Calculated properties

* Ag-Cu-Sn compound Ag₉Cu₃Sn₄ [Pm], Sb atom occupying a Sn lattice site (site 4 of 4), 1 in every 8 substituted: r²SCAN lattice constant a 5.957 Å, lattice constant b 4.680 Å, lattice constant c 10.21 Å, mean distance from the doped site to its 12 nearest neighbours 3.006 Å, change in volume per atom 0.550 %
* CdHg4Se3Te2 [Imm2], (100) surface, 6.7 Å film: HSEsol calculated band gap 1.18 eV
* beta-AuTi₃ [Pm3̄n]: HSEsol density of states within about 0.4 eV of the Fermi level 0.631 states/eV per atom
* La2Ni2GeSi [P4mm]: PBEsol density of states within about 0.4 eV of the Fermi level 0.844 states/eV per atom